Simulation summary

Compound  Symmetry  Case  Functional  Remark  Result
gaseous HfCl3(NEtMe)  -  name: trichloro(ethylmethylamido)hafnium  binary-encounter-Bethe (BEB) theory on Hartree-Fock orbitals with an ωB97M-V threshold  not checked against measurements; Hartree-Fock's electronic state may differ from DFT's  total electron-impact ionization cross section at 70 eV 22.2 Å²; total electron-impact ionization cross section at 100 eV 21.6 Å²; total electron-impact ionization cross section at 200 eV 17.1 Å²; total electron-impact ionization cross section at 500 eV 10.0 Å²; total electron-impact ionization cross section at 1000 eV 6.06 Å²
TiSi2  Fddd  randomly placed Ge atoms on Si sites, 6.2 per 100 lattice sites, or 9% of the Si sites, atoms at rest, averaged over directions  PBEsol + Kubo-Greenwood  not checked against measurements; the extrapolation to zero broadening is over 20% unsure; unreliable and perhaps mostly an artifact, as the method gives even the perfect crystal a sizable resistivity  residual resistivity 3.2 μΩ cm; residual resistivity per defect concentration 0.52 μΩ cm per % of sites
gaseous Sn(SiH3)  -  name: (silyl)tin  B2GP-PLYP-D3(BJ)//ωB97X-D3(BJ)  not checked against measurements  vertical ionization energy 7.20 eV; adiabatic ionization energy 7.09 eV; vertical electron affinity 1.39 eV; adiabatic electron affinity 1.48 eV; anion vertical detachment energy 1.55 eV
perovskite-phase SrTiO<sub>3</sub> with Ce occupying 1 of the Ti sites in 8 formula units  -  stress-free, space group R3, pseudocubic axes a ≤ b ≤ c  LDA  not checked against measurements; omits the quantum motion that keeps real SrTiO3 non-polar; includes local shifts around the defects  mean polar displacement of Ti along a 0.092 Å; mean polar displacement of Ti along b 0.092 Å; mean polar displacement of Ti along c 0.092 Å